Task: estimate the r²SCAN result for La₂CuSiN₄ (space group C2/m, No. 12).
Answer: volume per atom 14 A^3/atom

Task: estimate the HSE result for W₃O₅ (space group Pnma, No. 62).
Answer: ΔHf -1.7 eV per atom

Task: estimate the r²SCAN result for Y₂Fe₃CoSi₄ (space group P4/nmm, No. 129).
Answer: shear modulus of elasticity 81 GPa and elastic modulus (E) 201 GPa

Q: What does r²SCAN+U give for Mo₈O₂₁ (space group C2, No. 5)?
A: The calculated density is 4.34 g/cm³.